DFT results

Pt4La3 (R-3), Lu dopant on a La site (Lu(La)), 1 in 12 by r²SCAN -> density of electronic states g(E) within roughly 0.4 eV on either side of the Fermi level 0.464 states/eV per atom
Mn2SrF6 (C2/m) by HSE (remark: not the ground state) -> lattice constant a 10.83 Å, b lattice parameter 4.090 Å, c 7.511 Å, mass per unit volume 3.587 g/cm^3, mean distance to the closest neighbouring atom 2.120 Å, interaxial angle β in the conventional cell 119.9 deg
Al5N2PSbAs (Cm) by SevenNet-l3i5 (machine-learned potential) -> VRH shear modulus G 28.41 GPa, E_Hill 74.84 GPa, max. Γ phonon freq. (computed cell) 522.0 cm⁻¹, Poisson's ratio (Hill) 0.317, longitudinal sound speed in the polycrystalline material 5.310 km s⁻¹, vt (polycrystal) 2.748 km s⁻¹
FeSb2O6, (100)-oriented slab, about 9 Å thick, with Se for the outermost O by GGA-PBEsol -> mean distance to the closest neighbouring atom 2.074 Å, out-of-plane distance between the outermost atoms 10.57 Å, substituent–host NN distance in the slab 2.383 Å
GaAg2Sr2 (100) (C2/c), 10.0 Å film by r²SCAN+rVV10 -> workfunction 2.5 eV
Sn2Ag3Au4 (100) (C2/m), 17.5 Å film by MACE-MPA-0 (machine-learned potential) -> surface energy σ 0.6 J m-2
AgCoZr4 (101) (P4/mcc), 8.3 Å film by HISS -> workfunction 3.4 eV
AuRhBa2N (P4/mmm) by mBEEF -> average volume per atom 25 Å3/atom
Pb3Se2S (Cmcm) by r²SCAN -> mass per unit volume 7.773 g/cm^3, mean distance to the closest neighbouring atom 3.051 Å, lattice constant a 12.68 Å, b lattice parameter 7.313 Å, c 7.482 Å, average distance from S to its 6 nearest neighbors 3.034 Å
TaMoFe4 (P-3m1) by HSE -> computed energy gap 0.0 eV
ordered In0.5Ga0.5AlO3 (R-3) by r²SCAN -> lattice constant a 5.081 Å, c 14.09 Å
Ga2Co4Ca3 (110) (C2/m), 7.6 Å film by r²SCAN -> computed energy gap 0.0 eV
ZnCaBa, (100)-oriented slab, about 14 Å thick (on the ordered crystal's own axes) by HISS+SOC -> workfunction 2.8 eV
W4Mo4Cr (Fmmm), (010) surface, 4.7 Å film by SG4 -> density of electronic states g(E) within roughly 0.2 eV on either side of the Fermi level 0.955 states/eV per atom
Mo3Nb2Ta (110) (Amm2), 7.8 Å film by optB88-vdW -> density of electronic states g(E) within roughly 0.2 eV on either side of the Fermi level 0.890 states/eV per atom
MgBaAsH (11-20) (P3m1), 6.8 Å film by TASK -> computed energy gap 2.9 eV
Ga2AgNaTe4 (I-4) by MACE-MPA-0 (machine-learned potential) -> formation energy -0.4 eV/atom
ZnMg2Ba3 (110) (P4/mmm), 11.6 Å film by r²SCAN+SOC -> workfunction 2.4 eV
TlHF2 (I4/mcm), (100) surface, 14.6 Å film by GGA-PBEsol -> surface energy σ 0.2 J m-2
AgYMg2 (F-43m) by SevenNet-0 (machine-learned potential) -> VRH shear modulus G 12.46 GPa, E_Hill 34.42 GPa, c11 56.50 GPa, c12 44.05 GPa, c44 19.77 GPa, Poisson's ratio (Hill) 0.381
L12 Pd3Ti, Nb dopant on a Ti site (Nb(Ti)), 1 in 8 by HSE (remark: doubtful: it includes the strain energy of another functional's geometry) -> substitutional energy 1.5 eV
rock salt NpSe (110), 12.1 Å film by GGA-PBEsol -> mean distance to the closest neighbouring atom 2.822 Å, extent of the slab's atomic coordinates along the surface normal 10.35 Å, shortest interatomic distance d_min 2.772 Å
h-BN (P63/mmc), freestanding sheet, 5 layers by HSE -> IP 6.6 eV
Ga2PtZr (Pnma), neutral Pt-on-Zr antisite (Pt(Zr)), 32-atom cell, from the pure elements by HSE (remark: doubtful: it includes the strain energy of another functional's geometry) -> defect formation enthalpy ΔHf 2.4 eV